First-principles data

According to r²SCAN, tetragonal scandium osmium silicide ScOs₂Si₂ [I4/mmm] has a formation enthalpy of -0.66 eV per atom.
At the r²SCAN level, monoclinic AgAsO₂ [P2₁] shows a formation enthalpy of -0.88 eV per atom.
According to r²SCAN, hexagonal Hf-Cu-Ga compound HfCuGa [P6₃/mmc] has a formation enthalpy of -0.42 eV per atom.
At the r²SCAN+rVV10 level, rhombohedral CuGeAsTe [R3m] shows a formation enthalpy of -0.04 eV per atom.